First-principles data

| Formula | Space group | Case | Theory | Wavenumber of the lowest-lying optical phonon at the Brillouin zone centre (negative if imaginary) [cm^-1] |
|---|---|---|---|---|
| trigonal HfSSe | P3m1 | +3% uniaxial strain along [0001] | PBE+D3(BJ) | 106.1 |